When Zn on Al's site next to Zr on Al's site in wurtzite AlN (space group P63mc) (charge +1, spin 1/2, about Cs symmetry) is calculated with DD-PBE0 on HSE06 geometries, the net spin on all the Al atoms is 0.00 electrons, the net spin on all the N atoms is 0.95 electrons, the net spin on all the Zn atoms is 0.05 electrons and the net spin on all the Zr atoms is 0.00 electrons. When Nb on Al's site in α-Al2O3 (space group R-3c) (charge 0, spin 1, about C3 symmetry) is calculated with HSE, the net spin on all the Al atoms is 0.05 electrons, the net spin on all the Nb atoms is 1.51 electrons and the net spin on all the O atoms is 0.44 electrons.